First-principles data

GaCl3 (C2/m) / optB86b-vdW / magnetic moment 0.00 μB per atom
Sc₃SbTe₂ (Immm) / r²SCAN+rVV10 / magnetic moment 0.00 μB per atom
aluminum fluoride (Pmmn) / r²SCAN / magnetic moment 0.00 μB per atom
Ca₅Ag₂N₄ (P4/ncc) / r²SCAN / magnetic moment 0.00 μB per atom
perovskite gadolinium orthogallate / HSE / magnetic moment 0.00 μB per atom
ordered CoSb₀.₅As₀.₅ (P6̄m2) / r²SCAN+rVV10 / magnetic moment 0.00 μB per atom
Rb₃CuF₆ (P2₁/c) / r²SCAN / magnetic moment 0.00 μB per atom
CeHf₂N₄ (Cmcm) / r²SCAN / magnetic moment 0.00 μB per atom
Cs₂RbIn₂AlSe₆ (C2) / r²SCAN+rVV10 / magnetic moment 0.00 μB per atom
Sr₃Ge₂Sb₄ (Pc) / r²SCANh / magnetic moment 0.00 μB per atom
CdI2-type titanium ditelluride / rev-vdW-DF2 / magnetic moment 0.00 μB per atom
Ni₁₁CuIn₂AlTe₂ (I4mm) / r²SCAN (remark: the magnetic order is undecided) / magnetic moment 0.00 μB per atom
Ga₃W₂Se₇ (P6̄) / vdW-DF-cx / magnetic moment 0.00 μB per atom
Li₂CaMg₂ON₂ (R3̄m) / r²SCAN+rVV10 / magnetic moment 0.00 μB per atom
NaCo₄Be₂As₂ (P4/mmm) / r²SCAN (remark: the magnetic order is undecided) / magnetic moment 0.00 μB per atom
YWN₃ (Pna2₁) / HSEsol / magnetic moment 0.00 μB per atom
Nb2Mo2O11 (P-1) / r²SCAN / magnetic moment 0.00 μB per atom
ScAlN2 (R-3m) / r²SCAN / magnetic moment 0.00 μB per atom
Ca₇Al₄Ge₆ (C2/m) / r²SCAN / magnetic moment 0.00 μB per atom
Hf₂BBi₂ (P3̄m1) / revTPSS / magnetic moment 0.00 μB per atom
HfTa₂ZnC₂ (P6₃/mmc) / r²SCAN / magnetic moment 0.00 μB per atom
Pb2PtSe2 (P1) / r²SCAN / magnetic moment 0.00 μB per atom
Ca₈Pd₇ThF₄₈ (R3̄) / r²SCAN / magnetic moment 0.00 μB per atom
BaMgBiI (P3̄m1) / optB88-vdW / magnetic moment 0.00 μB per atom
Cu3Te4 (P-3m1) / r²SCAN+rVV10 / magnetic moment 0.00 μB per atom
CaSnAs (P4/nmm) / GGA-PBEsol / magnetic moment 0.00 μB per atom
RbGa₃F₈ (P4/nmm) / r²SCAN+rVV10 / magnetic moment 0.00 μB per atom
ordered Mg₀.₅Zn₀.₅Al₂O₄ (Pmma) / r²SCAN / magnetic moment 0.00 μB per atom
ZnAu₂SnS₄ (I4̄) / r²SCAN+rVV10 / magnetic moment 0.00 μB per atom
ordered NaBa₁.₅Ca₂.₅B₃N₆ (P2/m) / r²SCAN / magnetic moment 0.00 μB per atom
Sc₃Ni₂Si₃ (Cmcm) / r²SCAN / magnetic moment 0.00 μB per atom
HgCd3Zn2Te2Se4 (P-4m2) / r²SCAN+rVV10 / magnetic moment 0.00 μB per atom